We ran harmonic transition-state theory on optB88-vdW//rev-vdW-DF2 on the reaction Ru(hfac)2* + O* → Ru(CF3C(O)CC(CF3)O)(hfac)* + OH* on Ru(0001) (hfac: hexafluoroacetylacetonate) (remark: the same calculation in rev-vdW-DF2 missed its lab check on barriers) and found that its log10(k$_{f}$/s⁻¹) at 200 °C, per site at unit coverages is -7.4, its log10(k$_{f}$/s⁻¹) at 300 °C, per site at unit coverages is -3.8, its log10(k$_{f}$/s⁻¹) at 400 °C, per site at unit coverages is -1.2 and its log10 of the reverse rate constant in s⁻¹ at 300 °C, per site at unit coverages is 2.7.
We ran harmonic transition-state theory on optB88-vdW//rev-vdW-DF2 on the surface reaction CH$_{3}$NCH$_{2}$* + O* ⟶ CH$_{3}$NCH* + OH* on the Mo(321) slab (remark: the same calculation in rev-vdW-DF2 missed its lab check on barriers) and found that its log10(k$_{f}$/s⁻¹) at 200 °C, per site at unit coverages is -1.0, its log10(k$_{f}$/s⁻¹) at 300 °C, per site at unit coverages is 1.4, its log10(k$_{f}$/s⁻¹) at 400 °C, per site at unit coverages is 3.1 and its log10 of the reverse rate constant in s⁻¹ at 300 °C, per site at unit coverages is 3.7.